scalar-relativistic LDA gives an isolated system of one neutral technetium atom and one neutral antimony atom (energies in the center-of-mass system, collision at zero impact parameter, lowest state found) (remark: not checked against measurements) a r_min at 1000 eV of 0.704 Å and a r_min at 3000 eV of 0.507 Å.
scalar-relativistic Hartree-Fock gives an isolated system of one neutral chromium atom and one neutral gold atom (energies in the center-of-mass system, collision at zero impact parameter, lowest state found) (remark: not checked against measurements) a r_min at 1000 eV of 0.648 Å and a r_min at 3000 eV of 0.4659 Å.
scalar-relativistic LDA predicts that an isolated system of one neutral argon atom and one neutral osmium atom (energies in the center-of-mass system, collision at zero impact parameter, lowest state found) (remark: not checked against measurements; lacks spin-orbit coupling, which matters here) has a r_min at 1 eV of 2.033 Å, a r_min at 3 eV of 1.822 Å, a r_min at 10 eV of 1.580 Å, a r_min at 30 eV of 1.334 Å and a r_min at 100 eV of 1.066 Å.
scalar-relativistic ωB97M-V gives an isolated system of one neutral silicon atom and one neutral palladium atom (energies in the center-of-mass system, collision at zero impact parameter, lowest state found) (remark: not checked against measurements) a r_min at 1 eV of 1.651 Å, a r_min at 3 eV of 1.579 Å, a r_min at 10 eV of 1.430 Å, a r_min at 30 eV of 1.235 Å, a r_min at 100 eV of 0.998 Å and a r_min at 300 eV of 0.771 Å.
scalar-relativistic PBE0 predicts that an isolated pair of neutral Kr and Ba atoms (lowest electronic state found, head-on collision, by centre-of-mass energy) (remark: not checked against measurements) has a r_min at 1 eV of 2.696 Å, a r_min at 3 eV of 2.355 Å, a r_min at 10 eV of 1.987 Å, a r_min at 30 eV of 1.646 Å, a r_min at 100 eV of 1.276 Å and a r_min at 300 eV of 0.964 Å.
scalar-relativistic Hartree-Fock predicts that an isolated pair of neutral K and Hg atoms (lowest electronic state found, head-on collision, by centre-of-mass energy) (remark: not checked against measurements) has a r_min at 1 eV of 2.723 Å, a r_min at 3 eV of 2.292 Å, a r_min at 10 eV of 1.841 Å, a r_min at 30 eV of 1.477 Å, a r_min at 100 eV of 1.138 Å and a r_min at 300 eV of 0.873 Å.
scalar-relativistic r2SCAN gives an isolated pair of neutral Zn and Ag atoms (lowest electronic state found, head-on collision, by centre-of-mass energy) (remark: not checked against measurements) a r_min at 1000 eV of 0.619 Å and a r_min at 3000 eV of 0.4484 Å.
scalar-relativistic LDA predicts that an isolated pair of neutral C and Hf atoms (lowest electronic state found, head-on collision, by centre-of-mass energy) (remark: not checked against measurements; lacks spin-orbit coupling, which matters here) has a r_min at 1 eV of 1.336 Å, a r_min at 3 eV of 1.291 Å, a r_min at 10 eV of 1.187 Å, a r_min at 30 eV of 1.035 Å and a r_min at 100 eV of 0.828 Å.
scalar-relativistic r2SCAN gives an isolated system of one neutral silicon atom and one neutral xenon atom (energies in the center-of-mass system, collision at zero impact parameter, lowest state found) (remark: not checked against measurements) a r_min at 1 eV of 2.271 Å, a r_min at 3 eV of 2.039 Å, a r_min at 10 eV of 1.743 Å, a r_min at 30 eV of 1.452 Å, a r_min at 100 eV of 1.107 Å and a r_min at 300 eV of 0.816 Å.
scalar-relativistic PBE0 gives an isolated system of one neutral nickel atom and one neutral hafnium atom (energies in the center-of-mass system, collision at zero impact parameter, lowest state found) (remark: not checked against measurements) a r_min at 300 eV of 0.844 Å, a r_min at 1000 eV of 0.641 Å and a r_min at 3000 eV of 0.4669 Å.
scalar-relativistic MP2 predicts that an isolated system of one neutral indium atom and one neutral barium atom (energies in the center-of-mass system, collision at zero impact parameter, lowest state found) (remark: not checked against measurements) has a r_min at 1000 eV of 0.740 Å and a r_min at 3000 eV of 0.533 Å.
scalar-relativistic ωB97M-V predicts that an isolated system of one neutral potassium atom and one neutral tantalum atom (energies in the center-of-mass system, collision at zero impact parameter, lowest state found) (remark: not checked against measurements; lacks spin-orbit coupling, which matters here) has a r_min at 1 eV of 2.304 Å, a r_min at 3 eV of 2.006 Å, a r_min at 10 eV of 1.677 Å, a r_min at 30 eV of 1.392 Å and a r_min at 100 eV of 1.089 Å.
scalar-relativistic CCSD(T) predicts that an isolated system of one neutral neon atom and one neutral cadmium atom (energies in the center-of-mass system, collision at zero impact parameter, lowest state found) (remark: not checked against measurements) has a r_min at 1000 eV of 0.4926 Å and a r_min at 3000 eV of 0.3233 Å.
scalar-relativistic r2SCAN gives an isolated system of one neutral vanadium atom and one neutral bismuth atom (energies in the center-of-mass system, collision at zero impact parameter, lowest state found) (remark: not checked against measurements) a r_min at 1000 eV of 0.657 Å and a r_min at 3000 eV of 0.4707 Å.
scalar-relativistic ωB97M-V predicts that an isolated system of one neutral magnesium atom and one neutral yttrium atom (energies in the center-of-mass system, collision at zero impact parameter, lowest state found) (remark: not checked against measurements) has a r_min at 1000 eV of 0.4956 Å and a r_min at 3000 eV of 0.323 Å.
scalar-relativistic PBE0 gives an isolated system of one neutral rubidium atom and one neutral tellurium atom (energies in the center-of-mass system, collision at zero impact parameter, lowest state found) (remark: not checked against measurements) a r_min at 1 eV of 2.282 Å, a r_min at 3 eV of 2.138 Å, a r_min at 10 eV of 1.872 Å, a r_min at 30 eV of 1.569 Å, a r_min at 100 eV of 1.238 Å and a r_min at 300 eV of 0.950 Å.